{"formula": "V3BiSb", "sg": "R-3m", "case": "+0.5% biaxial strain in the (0001) plane", "xc": "LDA", "density of states within about 0.2 eV of the Fermi level [states/eV per atom]": 1.094}